Simulation summary

We ran r2SCAN on DyHg₃ (P6₃/mmc, No. 194) and found that its Re(ε) at 633 nm is -14 and its imaginary part of the dielectric constant at a wavelength of 633 nm is 14. When V₁₁Ru (Immm, No. 71) is calculated with r2SCAN, the Re(ε) at 633 nm is 2.4 and the imaginary part of the dielectric constant at a wavelength of 633 nm is 27. When Co₃Pt (C2/m, No. 12) is calculated with r2SCAN, the Re(ε) at 633 nm is -12 and the imaginary part of the dielectric constant at a wavelength of 633 nm is 23. When La₂Mg₄NiPt (Amm2, No. 38) is calculated with r2SCAN, the Re(ε) at 633 nm is -4.9 and the imaginary part of the dielectric constant at a wavelength of 633 nm is 25. We ran r2SCAN on SrNi2In (R-3m) and found that its Re(ε) at 633 nm is -1.7 and its imaginary part of the dielectric constant at a wavelength of 633 nm is 12. We ran r2SCAN on Hf₃TiIn₂C₂ (P3m1, No. 156) and found that its Re(ε) at 633 nm is 4.4 and its imaginary part of the dielectric constant at a wavelength of 633 nm is 17. We ran r²SCAN+rVV10 on La₈Sb₃Te₄S (R3̄m, No. 166) and found that its Re(ε) at 633 nm is 6.5 and its imaginary part of the dielectric constant at a wavelength of 633 nm is 4.1. When Ba₄GaSb₄ (P4₂/nmc, No. 137) is calculated with r²SCAN+rVV10, the Re(ε) at 633 nm is 8.8 and the imaginary part of the dielectric constant at a wavelength of 633 nm is 5.9. We ran r2SCAN on Sc2NiP (Amm2) and found that its Re(ε) at 633 nm is 5.1 and its imaginary part of the dielectric constant at a wavelength of 633 nm is 20. We ran r2SCAN on Cu₃SiSe₂S₂ (C2, No. 5) and found that its Re(ε) at 633 nm is 4.4 and its imaginary part of the dielectric constant at a wavelength of 633 nm is 0.52. We ran r2SCAN on Ta₄NiAl (P4/mcc, No. 124) and found that its Re(ε) at 633 nm is 0.25 and its imaginary part of the dielectric constant at a wavelength of 633 nm is 26. We ran r2SCAN on Hf₁₀Ga₆N (P3̄1m, No. 162) and found that its Re(ε) at 633 nm is 4.6 and its imaginary part of the dielectric constant at a wavelength of 633 nm is 17.